Calculated properties

According to CCSD(T)//ωB97X-D3(BJ), the gas-phase ligand exchange ScH2Br + BH3 → ScH3 + BH2Br (remark: not checked against measurements) has a reaction enthalpy at 298 K of 147.5 kJ/mol. At the PBEsol molecular dynamics level, one impact of a neutral 50 eV Ar atom on ML WS2 (at normal incidence, aiming point 0.1 Å from the highest-lying atom (S), impact line 0.10 Å from top S and 1.73 Å from W 1.6 Å deeper than the top, slab temperature 0 K) (remark: not checked against measurements; one trajectory, not a mean) shows a kinetic energy of the reflected Ar of 0.77 eV and a share of its energy that the reflected Ar keeps of 1.5 %. At the RPBE//rev-vdW-DF2 level, the reaction Ta(N(CH3)2)5(NH2)* → Ta(HN(CH3)2)(N(CH3)2)4(NH)* on N-terminated ε-TaN(10-11) (remark: only an estimate, as no saddle converged; further bonds break past the saddle) shows an activation barrier from the adsorbed reactant of 1.30 eV. According to optB88-vdW//rev-vdW-DF2, the surface reaction CH3CH2OH(ads) → CH2CH2OH(ads) + H(ads) on Ir(111) precovered with 1.9 ethylcyclopentadienyl groups per nm² (A = 1.61 nm²) (remark: the same calculation in rev-vdW-DF2 missed its lab check on clean surfaces' barriers; any barrier to entering the layer is left out) has an energy of the transition state relative to the gas-phase reactant of 0.21 eV.